Relaxed structures from a DFT study of these cases:
- tricarbonyl(2,3-dimethylbutadiene)ruthenium adsorbed on TiN(111), with a full layer of NH in the places of the next N
- the reaction Ru(dmbd)(CO)3 → Ru(dmbd)(CO)2* + CO (Ru(dmbd)(CO)3 = tricarbonyl(2,3-dimethylbutadiene)ruthenium) on TiN(111), with a full layer of NH in the places of the next N
- the reaction N-H* + Ru(dmbd)(CO)3 → N-Ru(CO)3(dmbd·H)* (Ru(dmbd)(CO)3 = tricarbonyl(2,3-dimethylbutadiene)ruthenium) on TiN(111), with a full layer of NH in the places of the next N

They can include metastable forms and reference structures, such as a clean host or a free molecule. Learned potentials proposed many of the starting structures, and made any amorphous part.

A slab (C9H22N48O15RuTi48), relaxed in r2SCAN+rVV10 with the first 48 atoms held:
143
Lattice="10.3475 0 0 -5.1737 8.9612 0 0 0 32.5" pbc="T T F"
O 1.725 0 6
O 6.898 0 6
O -0.862 1.494 6
O 4.312 1.494 6
O 1.725 2.987 6
O 6.898 2.987 6
O -0.862 4.481 6
O 4.312 4.481 6
O -3.449 5.974 6
O 1.725 5.974 6
O -0.862 7.468 6
O 4.312 7.468 6
Ti 3.449 0 6.95
Ti 8.623 0 6.95
Ti 0.862 1.494 6.95
Ti 6.036 1.494 6.95
Ti -1.725 2.987 6.95
Ti 3.449 2.987 6.95
Ti 0.862 4.481 6.95
Ti 6.036 4.481 6.95
Ti -1.725 5.974 6.95
Ti 3.449 5.974 6.95
Ti -4.312 7.468 6.95
Ti 0.862 7.468 6.95
N 0 0 8.17
N 5.174 0 8.17
N 2.587 1.494 8.17
N 7.761 1.494 8.17
N 0 2.987 8.17
N 5.174 2.987 8.17
N -2.587 4.481 8.17
N 2.587 4.481 8.17
N 0 5.974 8.17
N 5.174 5.974 8.17
N -2.587 7.468 8.17
N 2.587 7.468 8.17
Ti 1.725 0 9.389
Ti 6.898 0 9.389
Ti -0.862 1.494 9.389
Ti 4.312 1.494 9.389
Ti 1.725 2.987 9.389
Ti 6.898 2.987 9.389
Ti -0.862 4.481 9.389
Ti 4.312 4.481 9.389
Ti -3.449 5.974 9.389
Ti 1.725 5.974 9.389
Ti -0.862 7.468 9.389
Ti 4.312 7.468 9.389
N 3.449 0 10.61
N 8.623 0.001 10.611
N 0.863 1.495 10.611
N 6.036 1.494 10.611
N -1.724 2.988 10.611
N 3.45 2.988 10.611
N 0.863 4.481 10.611
N 6.036 4.481 10.612
N -1.724 5.974 10.611
N 3.45 5.974 10.611
N -4.311 7.468 10.61
N 0.862 7.467 10.61
Ti 5.174 -0.001 11.831
Ti 2.589 1.496 11.835
Ti 7.759 1.497 11.833
Ti 0 2.99 11.836
Ti 5.175 2.988 11.836
Ti -2.586 4.48 11.836
Ti 2.588 4.479 11.838
Ti 0.001 5.977 11.835
Ti 5.175 5.976 11.836
Ti -2.587 7.467 11.832
Ti 2.586 7.468 11.833
Ti 5.174 8.959 11.833
N 6.897 0 13.048
N -0.864 1.496 13.048
N -0.861 7.467 13.05
N -3.449 8.959 13.048
N 4.312 1.495 13.051
N 1.727 2.989 13.055
N 6.899 2.987 13.055
N -0.863 4.48 13.054
N 4.311 4.48 13.054
N -3.449 5.975 13.053
N 1.724 5.974 13.052
N 4.313 7.467 13.052
Ti 8.625 0.001 14.275
Ti 0.868 1.498 14.277
Ti 6.033 1.493 14.282
Ti 3.448 2.989 14.297
Ti 8.619 2.985 14.296
Ti 0.864 4.484 14.288
Ti 6.034 4.479 14.283
Ti -1.724 5.971 14.282
Ti 3.451 5.981 14.283
Ti -4.308 7.47 14.296
Ti 0.862 7.468 14.285
Ti -1.722 8.959 14.275
N 0.001 0.005 15.337
N 2.587 1.49 15.353
N 7.761 1.489 15.357
N 0 2.984 15.355
N 5.173 2.987 15.36
N -2.587 4.48 15.36
N 2.587 4.484 15.361
N 0 5.975 15.359
N 5.175 5.976 15.361
N -2.584 7.468 15.356
N 2.586 7.471 15.354
N 0 8.96 15.357
H -0.011 0.091 16.345
H 2.603 1.42 16.365
H 7.736 1.424 16.369
H -0.001 2.993 16.368
H 5.182 2.983 16.375
H 2.613 4.529 16.374
H 7.733 4.518 16.374
H 5.176 5.95 16.376
H -0.003 5.979 16.374
H -2.555 7.474 16.37
H 2.574 7.489 16.368
H -0.004 8.959 16.372
H 1.687 2.875 17.737
H 8.659 2.85 17.784
H -4.139 8.115 17.915
H 4.207 8.094 17.941
C -3.789 8.877 18.603
C 3.858 8.851 18.635
C 0.736 1.201 18.655
C 9.657 1.187 18.673
C 1.539 2.466 18.744
H -2.712 8.879 18.742
C 8.832 2.436 18.784
H 2.785 8.832 18.801
H 7.857 2.211 19.217
H 2.526 2.262 19.16
H -1.042 3.208 19.39
H 1.063 3.233 19.352
Ru -5.118 8.913 20.356
C 5.251 7.026 20.657
O 5.262 5.884 20.753
C 1.45 0.479 21.554
C 9.03 0.454 21.591
O 2.305 0.809 22.241
O 8.189 0.768 22.301

A slab (C9H22N48O15RuTi48), relaxed in r2SCAN+rVV10 with the first 48 atoms held:
143
Lattice="10.3475 0 0 -5.1737 8.9612 0 0 0 32.5" pbc="T T F"
O 1.725 0 6
O 6.898 0 6
O -0.862 1.494 6
O 4.312 1.494 6
O 1.725 2.987 6
O 6.898 2.987 6
O -0.862 4.481 6
O 4.312 4.481 6
O -3.449 5.974 6
O 1.725 5.974 6
O -0.862 7.468 6
O 4.312 7.468 6
Ti 3.449 0 6.95
Ti 8.623 0 6.95
Ti 0.862 1.494 6.95
Ti 6.036 1.494 6.95
Ti -1.725 2.987 6.95
Ti 3.449 2.987 6.95
Ti 0.862 4.481 6.95
Ti 6.036 4.481 6.95
Ti -1.725 5.974 6.95
Ti 3.449 5.974 6.95
Ti -4.312 7.468 6.95
Ti 0.862 7.468 6.95
N 0 0 8.17
N 5.174 0 8.17
N 2.587 1.494 8.17
N 7.761 1.494 8.17
N 0 2.987 8.17
N 5.174 2.987 8.17
N -2.587 4.481 8.17
N 2.587 4.481 8.17
N 0 5.974 8.17
N 5.174 5.974 8.17
N -2.587 7.468 8.17
N 2.587 7.468 8.17
Ti 1.725 0 9.389
Ti 6.898 0 9.389
Ti -0.862 1.494 9.389
Ti 4.312 1.494 9.389
Ti 1.725 2.987 9.389
Ti 6.898 2.987 9.389
Ti -0.862 4.481 9.389
Ti 4.312 4.481 9.389
Ti -3.449 5.974 9.389
Ti 1.725 5.974 9.389
Ti -0.862 7.468 9.389
Ti 4.312 7.468 9.389
N 3.449 0 10.61
N 8.623 0.001 10.609
N 0.862 1.494 10.611
N 6.037 1.494 10.61
N -1.724 2.989 10.612
N 3.45 2.988 10.61
N 0.862 4.481 10.612
N 6.038 4.481 10.611
N -1.724 5.974 10.613
N 3.45 5.974 10.61
N -4.31 7.467 10.611
N 0.862 7.467 10.611
Ti -0.001 0.001 11.831
Ti 5.174 0.001 11.833
Ti 2.587 1.495 11.83
Ti 7.76 1.492 11.833
Ti 0 2.99 11.838
Ti 5.175 2.988 11.831
Ti -2.585 4.482 11.841
Ti 2.59 4.481 11.832
Ti -0.001 5.974 11.84
Ti 5.174 5.974 11.833
Ti -2.586 7.469 11.837
Ti 2.59 7.468 11.83
N 1.724 0 13.048
N 6.9 0.001 13.048
N 4.311 1.494 13.048
N 1.726 5.973 13.049
N 4.31 7.468 13.05
N 9.484 1.492 13.05
N 1.726 2.988 13.051
N 6.898 2.987 13.051
N -0.862 4.483 13.062
N 4.312 4.48 13.05
N -3.446 5.974 13.056
N -0.864 7.466 13.055
Ti 3.455 0 14.282
Ti 8.623 0.003 14.286
Ti 0.867 1.484 14.279
Ti 6.038 1.502 14.28
Ti -1.723 2.987 14.288
Ti 3.448 2.987 14.282
Ti 0.863 4.477 14.292
Ti 6.031 4.483 14.285
Ti -1.719 5.974 14.311
Ti 3.444 5.976 14.282
Ti 0.865 7.479 14.272
Ti 6.033 7.462 14.279
N 5.174 0.002 15.348
N 0.004 2.978 15.349
N 2.588 1.491 15.356
N 7.761 1.495 15.356
N 5.173 2.988 15.357
N 2.584 4.48 15.356
N 7.759 4.479 15.365
N 0.008 5.978 15.362
N 5.171 5.975 15.354
N -2.59 7.472 15.353
N 2.584 7.469 15.357
N -5.172 8.96 15.356
H 5.194 0.04 16.361
H 2.597 1.498 16.371
H 7.727 1.478 16.37
H 0.014 2.914 16.359
H 5.172 2.981 16.372
H 7.709 4.448 16.378
H 2.629 4.478 16.368
H 5.139 5.959 16.368
H 0.162 6.07 16.361
H -2.651 7.525 16.362
H 2.591 7.467 16.372
H 5.163 8.949 16.371
H -0.443 4.552 17.671
H -1.457 6.354 17.678
O 6.499 0.453 18.355
O 3.644 5.429 18.364
H 0.709 3.534 18.546
C -0.214 4.109 18.64
H -1.777 7.844 18.575
C -1.733 6.756 18.652
H -1.015 3.4 18.878
C 2.778 5.961 18.899
H -2.746 6.405 18.881
C 1.36 8.402 18.896
C -0.094 5.112 19.747
C -0.805 6.347 19.753
Ru 1.375 6.779 19.906
H 1.444 4.023 20.781
H -0.971 8.215 20.804
C 0.79 4.885 20.859
C -0.554 7.216 20.871
C 2.436 7.391 21.371
H 0.456 5.091 21.868
H -0.536 6.815 21.877
O 3.028 7.734 22.289

A slab (C9H22N48O15RuTi48), relaxed in r2SCAN+rVV10 with the first 48 atoms held:
143
Lattice="10.3475 0 0 -5.1737 8.9612 0 0 0 32.5" pbc="T T F"
O 1.725 0 6
O 6.898 0 6
O -0.862 1.494 6
O 4.312 1.494 6
O 1.725 2.987 6
O 6.898 2.987 6
O -0.862 4.481 6
O 4.312 4.481 6
O -3.449 5.974 6
O 1.725 5.974 6
O -0.862 7.468 6
O 4.312 7.468 6
Ti 3.449 0 6.95
Ti 8.623 0 6.95
Ti 0.862 1.494 6.95
Ti 6.036 1.494 6.95
Ti -1.725 2.987 6.95
Ti 3.449 2.987 6.95
Ti 0.862 4.481 6.95
Ti 6.036 4.481 6.95
Ti -1.725 5.974 6.95
Ti 3.449 5.974 6.95
Ti -4.312 7.468 6.95
Ti 0.862 7.468 6.95
N 0 0 8.17
N 5.174 0 8.17
N 2.587 1.494 8.17
N 7.761 1.494 8.17
N 0 2.987 8.17
N 5.174 2.987 8.17
N -2.587 4.481 8.17
N 2.587 4.481 8.17
N 0 5.974 8.17
N 5.174 5.974 8.17
N -2.587 7.468 8.17
N 2.587 7.468 8.17
Ti 1.725 0 9.389
Ti 6.898 0 9.389
Ti -0.862 1.494 9.389
Ti 4.312 1.494 9.389
Ti 1.725 2.987 9.389
Ti 6.898 2.987 9.389
Ti -0.862 4.481 9.389
Ti 4.312 4.481 9.389
Ti -3.449 5.974 9.389
Ti 1.725 5.974 9.389
Ti -0.862 7.468 9.389
Ti 4.312 7.468 9.389
N 3.45 0 10.611
N 8.622 0 10.611
N 0.863 1.494 10.61
N 6.036 1.493 10.611
N -1.724 2.988 10.61
N 3.45 2.987 10.611
N 0.863 4.482 10.611
N 6.037 4.481 10.61
N -1.724 5.975 10.611
N 3.449 5.974 10.611
N -4.311 7.468 10.611
N 0.862 7.468 10.612
Ti 0.001 0.002 11.831
Ti 5.173 0.001 11.838
Ti 2.586 1.495 11.833
Ti 7.762 1.495 11.832
Ti 0.001 2.987 11.833
Ti 5.175 2.989 11.832
Ti -2.587 4.482 11.833
Ti 2.587 4.481 11.835
Ti 0 5.974 11.84
Ti 5.175 5.974 11.833
Ti -2.587 7.468 11.835
Ti 2.589 7.468 11.838
N -0.861 1.494 13.05
N 4.311 1.493 13.05
N 6.898 2.988 13.05
N 4.311 7.467 13.05
N 1.724 0.001 13.051
N 6.898 0 13.052
N 1.724 2.986 13.052
N -0.862 4.482 13.052
N 4.313 4.481 13.051
N -3.449 5.973 13.052
N 1.725 5.973 13.056
N -0.863 7.467 13.056
Ti 8.623 0.004 14.282
Ti 0.863 1.494 14.287
Ti 6.041 1.496 14.282
Ti -1.719 2.996 14.276
Ti 3.454 2.979 14.277
Ti 0.867 4.479 14.289
Ti 6.036 4.481 14.287
Ti -1.728 5.978 14.29
Ti 3.447 5.972 14.288
Ti 0.863 7.469 14.296
Ti 6.027 7.468 14.278
Ti -1.725 8.959 14.288
N 5.173 0.001 15.349
N 2.588 7.467 15.349
N 10.345 0 15.358
N 2.589 1.492 15.359
N 7.763 1.497 15.35
N 0 2.987 15.359
N 5.175 2.985 15.358
N -2.586 4.481 15.359
N 2.59 4.476 15.356
N -0.001 5.973 15.359
N 5.172 5.975 15.359
N -2.592 7.468 15.356
H 5.19 0.048 16.362
H 2.589 1.492 16.374
H 7.8 1.56 16.361
H -0.003 2.983 16.374
H 5.174 2.98 16.373
H 2.642 4.419 16.367
H 7.759 4.476 16.374
H -0.016 5.943 16.372
H 5.171 5.976 16.374
H -2.667 7.486 16.367
H 2.621 7.506 16.362
H 5.168 8.958 16.373
H 1.71 5.655 17.813
H -1.122 7.29 17.809
H 8.192 0.224 17.969
H 6.454 1.226 17.966
C 5.78 0.754 18.673
C 1.75 7.567 18.732
C 0.515 8.278 18.731
C 2.947 8.366 18.676
H 4.853 1.298 18.822
C 1.82 6.072 18.821
C -0.813 7.589 18.818
H 3.883 7.838 18.828
H 2.791 5.756 19.204
H -1.573 8.269 19.206
H 1.042 5.642 19.45
H -0.795 6.697 19.443
Ru 6.933 0.054 20.409
C 7.879 1.69 20.693
O 8.452 2.678 20.775
C 5.478 0.322 21.623
C 2.712 7.889 21.629
O 4.577 0.49 22.308
O 3.302 7.195 22.322

A slab (C9H22N48O15RuTi48), relaxed in r2SCAN+rVV10 with the first 48 atoms held:
143
Lattice="10.3475 0 0 -5.1737 8.9612 0 0 0 32.5" pbc="T T F"
O 1.725 0 6
O 6.898 0 6
O -0.862 1.494 6
O 4.312 1.494 6
O 1.725 2.987 6
O 6.898 2.987 6
O -0.862 4.481 6
O 4.312 4.481 6
O -3.449 5.974 6
O 1.725 5.974 6
O -0.862 7.468 6
O 4.312 7.468 6
Ti 3.449 0 6.95
Ti 8.623 0 6.95
Ti 0.862 1.494 6.95
Ti 6.036 1.494 6.95
Ti -1.725 2.987 6.95
Ti 3.449 2.987 6.95
Ti 0.862 4.481 6.95
Ti 6.036 4.481 6.95
Ti -1.725 5.974 6.95
Ti 3.449 5.974 6.95
Ti -4.312 7.468 6.95
Ti 0.862 7.468 6.95
N 0 0 8.17
N 5.174 0 8.17
N 2.587 1.494 8.17
N 7.761 1.494 8.17
N 0 2.987 8.17
N 5.174 2.987 8.17
N -2.587 4.481 8.17
N 2.587 4.481 8.17
N 0 5.974 8.17
N 5.174 5.974 8.17
N -2.587 7.468 8.17
N 2.587 7.468 8.17
Ti 1.725 0 9.389
Ti 6.898 0 9.389
Ti -0.862 1.494 9.389
Ti 4.312 1.494 9.389
Ti 1.725 2.987 9.389
Ti 6.898 2.987 9.389
Ti -0.862 4.481 9.389
Ti 4.312 4.481 9.389
Ti -3.449 5.974 9.389
Ti 1.725 5.974 9.389
Ti -0.862 7.468 9.389
Ti 4.312 7.468 9.389
N 3.45 0 10.612
N 8.623 0 10.611
N 0.863 1.494 10.611
N 6.036 1.493 10.612
N -1.725 2.987 10.61
N 3.45 2.987 10.611
N 0.862 4.481 10.611
N 6.036 4.481 10.61
N -1.724 5.975 10.611
N 3.449 5.975 10.61
N -4.311 7.468 10.611
N 0.862 7.469 10.612
Ti 0.001 0.001 11.833
Ti 5.174 0.001 11.839
Ti 2.587 1.495 11.835
Ti 7.761 1.494 11.835
Ti 0 2.988 11.832
Ti 5.174 2.988 11.835
Ti -2.587 4.48 11.833
Ti 2.587 4.482 11.833
Ti 0 5.975 11.836
Ti 5.174 5.975 11.832
Ti -2.586 7.468 11.836
Ti 2.587 7.469 11.835
N 1.725 0 13.051
N 6.899 0 13.055
N -0.862 1.493 13.051
N 4.311 1.494 13.055
N 1.725 2.988 13.05
N 6.898 2.987 13.051
N -0.863 4.48 13.051
N 4.311 4.481 13.05
N -3.449 5.973 13.05
N 1.724 5.975 13.051
N -0.862 7.468 13.055
N 4.312 7.468 13.05
Ti 3.449 0.001 14.292
Ti 8.622 0.001 14.288
Ti 0.861 1.493 14.281
Ti 6.037 1.496 14.289
Ti -1.723 2.99 14.282
Ti 3.451 2.987 14.287
Ti 0.865 4.479 14.282
Ti 6.038 4.484 14.281
Ti -1.724 5.975 14.287
Ti 3.45 5.973 14.28
Ti 0.863 7.468 14.291
Ti 6.034 7.469 14.281
N 0.001 0 15.357
N 5.174 0 15.362
N 2.586 1.495 15.354
N 7.762 1.495 15.356
N 0.001 2.987 15.355
N 5.174 2.989 15.355
N -2.587 4.481 15.357
N 2.587 4.481 15.357
N 0 5.972 15.354
N 5.174 5.975 15.355
N -2.589 7.466 15.354
N 2.589 7.467 15.354
H 0.019 0 16.371
H 5.183 0.015 16.377
H 2.554 1.503 16.367
H 7.78 1.517 16.369
H 0 2.987 16.37
H 5.185 3.018 16.368
H 2.579 4.498 16.371
H 7.749 4.462 16.371
H 0.011 5.943 16.367
H 5.173 5.973 16.37
H 2.61 7.439 16.366
H -2.624 7.46 16.366
O 1.346 6.648 18.329
O -2.702 8.951 18.326
O 6.57 2.481 18.423
C 3.529 0.008 18.769
C 6.04 1.556 18.84
C 0.824 7.567 18.772
Ru 5.195 0.069 19.707
H 3.343 1.717 21.201
H 2.39 8.312 21.207
C 4.294 1.22 21.354
C 1.469 8.864 21.357
H 1.313 6.206 21.483
H -3.065 8.66 21.478
H -0.444 6.048 21.573
H -2.281 7.08 21.569
C 0.305 8.083 21.682
C -0.938 8.781 21.681
H 6.783 0.881 21.801
H 5.054 1.85 21.8
C 0.411 6.61 21.944
C -2.251 8.102 21.941
H 0.487 6.434 23.022
H -2.443 8.074 23.018

A slab (C9H22N48O15RuTi48), relaxed in r2SCAN+rVV10 with the first 48 atoms held:
143
Lattice="10.3475 0 0 -5.1737 8.9612 0 0 0 32.5" pbc="T T F"
O 1.725 0 6
O 6.898 0 6
O -0.862 1.494 6
O 4.312 1.494 6
O 1.725 2.987 6
O 6.898 2.987 6
O -0.862 4.481 6
O 4.312 4.481 6
O -3.449 5.974 6
O 1.725 5.974 6
O -0.862 7.468 6
O 4.312 7.468 6
Ti 3.449 0 6.95
Ti 8.623 0 6.95
Ti 0.862 1.494 6.95
Ti 6.036 1.494 6.95
Ti -1.725 2.987 6.95
Ti 3.449 2.987 6.95
Ti 0.862 4.481 6.95
Ti 6.036 4.481 6.95
Ti -1.725 5.974 6.95
Ti 3.449 5.974 6.95
Ti -4.312 7.468 6.95
Ti 0.862 7.468 6.95
N 0 0 8.17
N 5.174 0 8.17
N 2.587 1.494 8.17
N 7.761 1.494 8.17
N 0 2.987 8.17
N 5.174 2.987 8.17
N -2.587 4.481 8.17
N 2.587 4.481 8.17
N 0 5.974 8.17
N 5.174 5.974 8.17
N -2.587 7.468 8.17
N 2.587 7.468 8.17
Ti 1.725 0 9.389
Ti 6.898 0 9.389
Ti -0.862 1.494 9.389
Ti 4.312 1.494 9.389
Ti 1.725 2.987 9.389
Ti 6.898 2.987 9.389
Ti -0.862 4.481 9.389
Ti 4.312 4.481 9.389
Ti -3.449 5.974 9.389
Ti 1.725 5.974 9.389
Ti -0.862 7.468 9.389
Ti 4.312 7.468 9.389
N 3.45 0 10.613
N 8.623 0.001 10.609
N 0.864 1.494 10.611
N 6.035 1.494 10.612
N -1.725 2.988 10.61
N 3.449 2.987 10.612
N 0.862 4.481 10.61
N 6.036 4.481 10.61
N -1.724 5.976 10.612
N 3.449 5.974 10.61
N -4.31 7.468 10.611
N 0.862 7.469 10.612
Ti -0.001 0.001 11.831
Ti 5.171 0.001 11.842
Ti 2.589 1.494 11.84
Ti 7.765 1.494 11.83
Ti 0 2.988 11.831
Ti 5.173 2.988 11.837
Ti 2.585 4.483 11.833
Ti 7.759 4.48 11.832
Ti 0 5.975 11.836
Ti 5.174 5.974 11.831
Ti -2.585 7.468 11.839
Ti 2.591 7.469 11.83
N 6.901 0 13.048
N 9.484 1.493 13.049
N 6.9 2.988 13.049
N -3.449 5.974 13.05
N 1.726 5.973 13.049
N 4.31 7.468 13.049
N 1.727 0 13.054
N 4.309 1.492 13.061
N 1.725 2.987 13.05
N -0.863 4.481 13.05
N 4.31 4.48 13.051
N -0.864 7.47 13.06
Ti 3.454 0.001 14.316
Ti 8.618 0.001 14.287
Ti 0.855 1.492 14.276
Ti 6.039 1.503 14.277
Ti -1.725 2.991 14.282
Ti 3.452 2.985 14.293
Ti 0.864 4.472 14.282
Ti 6.038 4.492 14.282
Ti -1.721 5.978 14.292
Ti 3.449 5.972 14.281
Ti 0.866 7.46 14.277
Ti 6.029 7.472 14.275
N -0.002 2.987 15.348
N 5.173 5.975 15.348
N 5.185 0.001 15.352
N 10.345 0 15.357
N 2.58 1.495 15.364
N 7.758 1.495 15.358
N 5.178 2.992 15.353
N -2.588 4.483 15.359
N 2.586 4.479 15.359
N 0.004 5.971 15.354
N -2.594 7.467 15.362
N 2.584 7.468 15.358
H 0.19 8.959 16.348
H 2.483 1.521 16.373
H 7.785 1.509 16.373
H -0.002 2.981 16.361
H 5.202 3.025 16.366
H 2.579 4.486 16.373
H 7.755 4.475 16.374
H 0.025 5.94 16.367
H 5.173 5.988 16.362
H -2.691 7.435 16.371
H 2.615 7.451 16.372
H 5.17 8.958 16.372
H 4.182 1.111 17.578
H -1.029 7.933 17.581
C 4.392 1.561 18.548
O 0.467 2.411 18.523
O 5.563 6.788 18.491
H 5.479 1.667 18.636
H 3.967 2.566 18.555
H -1.3 6.488 18.559
H 0.245 7.327 18.641
C -0.837 7.476 18.551
C 0.95 1.511 19.047
C -4.271 7.662 19.032
C 3.872 0.761 19.704
C -1.327 8.296 19.706
Ru 1.778 0.086 20.01
H 3.202 2.482 20.805
H -2.058 6.603 20.809
C 3.323 1.406 20.866
C -1.9 7.674 20.868
C 0.642 0.099 21.547
H 3.57 1.046 21.857
H -1.641 8.027 21.858
O 0.008 0.102 22.5

A slab (C9H22N48O15RuTi48), relaxed in r2SCAN+rVV10 with the first 48 atoms held:
143
Lattice="10.3475 0 0 -5.1737 8.9612 0 0 0 32.5" pbc="T T F"
O 1.725 0 6
O 6.898 0 6
O -0.862 1.494 6
O 4.312 1.494 6
O 1.725 2.987 6
O 6.898 2.987 6
O -0.862 4.481 6
O 4.312 4.481 6
O -3.449 5.974 6
O 1.725 5.974 6
O -0.862 7.468 6
O 4.312 7.468 6
Ti 3.449 0 6.95
Ti 8.623 0 6.95
Ti 0.862 1.494 6.95
Ti 6.036 1.494 6.95
Ti -1.725 2.987 6.95
Ti 3.449 2.987 6.95
Ti 0.862 4.481 6.95
Ti 6.036 4.481 6.95
Ti -1.725 5.974 6.95
Ti 3.449 5.974 6.95
Ti -4.312 7.468 6.95
Ti 0.862 7.468 6.95
N 0 0 8.17
N 5.174 0 8.17
N 2.587 1.494 8.17
N 7.761 1.494 8.17
N 0 2.987 8.17
N 5.174 2.987 8.17
N -2.587 4.481 8.17
N 2.587 4.481 8.17
N 0 5.974 8.17
N 5.174 5.974 8.17
N -2.587 7.468 8.17
N 2.587 7.468 8.17
Ti 1.725 0 9.389
Ti 6.898 0 9.389
Ti -0.862 1.494 9.389
Ti 4.312 1.494 9.389
Ti 1.725 2.987 9.389
Ti 6.898 2.987 9.389
Ti -0.862 4.481 9.389
Ti 4.312 4.481 9.389
Ti -3.449 5.974 9.389
Ti 1.725 5.974 9.389
Ti -0.862 7.468 9.389
Ti 4.312 7.468 9.389
N 3.449 0.001 10.61
N 8.623 0 10.612
N 0.862 1.493 10.611
N 6.037 1.494 10.61
N -1.724 2.987 10.61
N 3.45 2.988 10.61
N 0.863 4.481 10.61
N 6.036 4.482 10.611
N -1.725 5.975 10.61
N 3.45 5.975 10.613
N -4.312 7.468 10.612
N 0.864 7.468 10.611
Ti 0 -0.001 11.84
Ti 5.174 0.002 11.831
Ti 2.588 1.495 11.832
Ti 7.76 1.497 11.835
Ti 0 2.988 11.832
Ti 5.174 2.988 11.833
Ti -2.585 4.481 11.831
Ti 2.587 4.48 11.836
Ti 0 5.974 11.831
Ti 5.173 5.976 11.84
Ti -2.583 7.468 11.832
Ti 2.589 7.468 11.841
N 1.725 2.988 13.05
N -3.448 5.975 13.049
N -0.864 7.468 13.048
N 1.726 0 13.05
N 6.899 0.001 13.051
N -0.863 1.494 13.052
N 4.312 1.494 13.051
N 6.9 2.986 13.05
N -0.862 4.48 13.05
N 4.31 4.481 13.054
N 1.726 5.972 13.053
N 4.311 7.467 13.063
Ti 3.444 0.004 14.284
Ti 8.626 0 14.297
Ti 0.867 1.503 14.277
Ti 6.037 1.489 14.284
Ti -1.721 2.987 14.286
Ti 3.454 2.99 14.284
Ti 0.862 4.487 14.284
Ti 6.043 4.471 14.273
Ti -1.73 5.973 14.282
Ti 3.452 5.976 14.305
Ti -4.312 7.471 14.291
Ti 0.852 7.468 14.273
N 0.005 0.008 15.353
N 2.587 1.496 15.353
N 7.761 1.492 15.361
N 0.002 2.989 15.357
N 5.176 2.987 15.356
N 2.586 4.48 15.362
N 7.759 4.48 15.353
N -0.003 5.977 15.355
N 5.18 5.971 15.359
N -2.589 7.469 15.357
N 2.576 7.468 15.35
N -0.001 8.959 15.355
H 0.066 0.055 16.364
H 2.579 1.516 16.367
H 7.753 1.516 16.375
H 0.017 2.984 16.372
H 5.182 2.974 16.371
H 2.554 4.446 16.376
H -2.574 4.494 16.366
H 5.302 5.886 16.362
H -0.027 5.973 16.369
H -2.561 7.467 16.371
H 2.466 7.477 16.358
H -0.013 8.959 16.37
H 4.237 7.369 17.321
H 4.068 5.15 18.142
C 4.044 7.798 18.298
H 3.545 8.761 18.261
O -2.912 5.825 18.409
O 1.62 1.591 18.624
C -3.558 6.635 18.903
C 1.24 0.596 19.049
H 2.535 5.187 19.001
C 3.603 5.417 19.092
C 3.774 6.881 19.368
Ru 5.687 7.938 19.764
H 4.013 4.779 19.874
H 8.641 0.568 20.082
C 3.733 7.437 20.681
C 3.959 8.855 20.774
C -3.653 7.834 21.382
H 9.248 0.297 21.774
H 3.94 5.607 21.828
C 3.513 6.605 21.908
H 2.438 6.495 22.086
O -3.084 7.788 22.377
H 3.938 7.095 22.784
